First-principles data

1. isolated neutral Ge–Bi atom pair, lowest-lying state found, measured from the free-atom dissociation limit: scalar-relativistic ωB97M-V (remark: not checked against measurements) pair potential V(r) at r = 0.35 Å 9170.2 eV, pair potential V(r) at r = 0.4 Å 6338.7 eV, pair potential V(r) at r = 0.45 Å 4485.4 eV, pair potential V(r) at r = 0.5 Å 3202.2 eV, pair potential V(r) at r = 0.6 Å 1708.3 eV, pair potential V(r) at r = 0.7 Å 984.7 eV
2. gas-phase dissociative electron attachment e⁻ + Ta(NtBu)(NEt2)2 → Ta(NEt2)2 + NtBu⁻: B2GP-PLYP-D3(BJ)//ωB97X-D3(BJ) (remark: not checked against measurements) thermochemical reaction threshold ΔE(0 K) 5.93 eV